compound	space group	method	remark	energy relative to the composition-weighted average of InGa3PSb3 and InGa3PBi3 in their R3m forms [meV/atom]
InGa3PBi2Sb	Cm	DFT (PBEsol)	doubtful: it includes the strain energy of another functional's geometry	4.402